Computed values

rhombohedral Cd$_5$SSe$_3$Te (space group R3m), -1.2% uniaxial strain parallel to [11-20] | r2SCAN | a-axis lattice constant 4.364 Å | length of lattice vector c 53.60 Å | density 5.450 g/cm³ | average nearest-neighbor distance ⟨d$_{NN}$⟩ 2.638 Å | shortest S nearest-neighbour distance 2.535 Å | largest S–ligand distance in the first coordination shell 2.614 Å